With BLYP, we obtain for CsKCdPbO4 (P2/m, monoclinic) (remark: doubtful: it includes the strain energy of another functional's geometry) a formation energy referenced to the P2/m phases of K2CdPbO4 and Cs2CdPbO4 of 35.71 meV per atom.